Calculated properties

According to HSE06 ΔSCF on r2SCAN+rVV10 geometries, a surface Hf atom (bonded to 5 O and F, and to O of the adsorbate; 3.9 Å below the adsorbate-free surface's top heavy atom; one of 2 alike) beside adsorbed atomic O on amorphous HfO2 with 6.7 F atoms/nm² (coverage = 0.84/nm2) (remark: its lab check passed, but had no case like this; one small patch, and a learned potential made the glass; the surface is metastable, as it has a lower form; its calibration, in a metal, may not carry over; a bond of the surface opens; less sure for a transition metal in a compound) has a core-level Hf 4f7/2 binding energy (from the vacuum level of the adsorbate-free surface, calibrated to one measured line) of 22.40 eV.